Simulation summary

| Formula | Functional | Remark | n-type SBH [eV] | p-type SBH [eV] |
|---|---|---|---|---|
| monolayer PtTe2 on Re(0001) | r2SCAN+rVV10 with HSE06 band edges | this method failed a lab check: a barrier's change between two contacts, against spectra | 0.891 | -0.240 |
| cubic Mo3Ge(100) on top of orthorhombic RuSb2(101) | r2SCAN+rVV10 with HSE06 band edges | this method failed a lab check: a barrier's change between two metals on one substrate | 0.469 | 0.0530 |